[r2SCAN] Ta2Au6Al (Fmmm), (101) slab: work function = 4.8 eV
[HSE06] Ag4AuRu3(SO4)8 (P-1): max. atomic moment = 1.13 μB, μ_0M_s = 0.05 T, FM stabilisation energy against the most favourable competing order = -2 meV per magnetic atom
[r2SCAN+U] HfVO3 (R-3): compression modulus = 169 GPa
[r2SCAN] Gd3Sb5O12 (I-43m): crystal density = 6.55 g/cm^3, energy relative to competing phases = -43 meV per atom, cohesive energy = 5.31 eV/atom